Simulation summary

At the PET-OMAD-S (machine-learned potential) level, tetragonal GaBN2 in P-4m2 (remark: doubtful: the cell and its end members may not have kept one structure) shows a mixing enthalpy with respect to F-43m GaN and F-43m BN of 331.5 meV atom⁻¹.
According to r2SCAN+D3(BJ), cubic Ga3BN4 in P-43m has a mixing enthalpy with respect to F-43m GaN and F-43m BN of 211.3 meV atom⁻¹.